DFT results

At the r²SCAN level, PbSr2(001) (Pnma) (20.2 Å thick film) shows an ionization potential of 2.6 eV.